Computed values

According to LDA on r²SCAN+rVV10 geometries, an unsupported (101) nanosheet comprising 6 cationic layers of t-HfO2 (P42/nmc) (Miller indices based on a 3.6 × 3.6 × 5.2 Å unit cell, unpassivated, 2 Sm_Hf + 1 V_O per 45 Å² cell, Sm in the first subsurface cation layer) (remark: not checked against measurements; the doped film is only metastable) has a solution energy (taking up bixbyite Sm2O3 and giving off monoclinic HfO2) of -0.724 eV per Sm and a doping-induced change in the vacuum level difference (dopant-side surface minus opposite surface) of -1.19 eV.